Simulation summary

[RPBE//rev-vdW-DF2] RuO4 adsorbed on Ru(0001) precovered with 11.8 H per nm², 1.02 nm² cell (remark: the same calculation in rev-vdW-DF2 missed its lab check on clean surfaces; it may split as it lands; an adsorbed state may be short-lived; a ligand has nearly left the adsorbed molecule): ΔE_ads relative to the clean surface (positive = weaker adsorption) = 1.19 eV
[rev-vdW-DF2] H₂(ads) on Si-precovered Mo(321) with an Si areal density of 16.2 × 10^14 cm⁻², 1.11 nm² cell (remark: this method missed its lab check on clean surfaces; it may split as it lands; it binds differently on the clean surface): ΔE_ads relative to the clean surface (positive = weaker adsorption) = 0.37 eV